Calculated properties

SnGe5N8 [Pm], +5.4% shear, axes [001] and [010] by B3LYP -> calculated band gap 3.4 eV
CdZn4S3Se2 [R3m] by r2SCAN (remark: without LO-TO splitting) -> highest zone-center phonon frequency 338 cm⁻¹
Cd4Mn2S3Se3 [P3m1] by PET-OMat-S (machine-learned potential) -> bulk modulus 49 GPa
wurtzite InN [P63mc] by PBE -> lowest optical phonon at the zone centre (negative if imaginary) 84.27 cm⁻¹